Computed values

1. Ti (P63/mmc), cleavage along the (10-11) plane, cut between atomic planes 1.86 Å apart: r²SCAN (remark: in r2SCAN the structure is unstable, or nearly so, even before it's strained; r2SCAN probably overstates the clean faces' magnetism) maximum atomic moment m_max at a rigid cleavage opening of 2.6 Å 0.80 μB, maximum atomic moment m_max at a rigid cleavage opening of 3.6 Å 0.86 μB, maximum local magnetic moment at large rigid separation 0.92 μB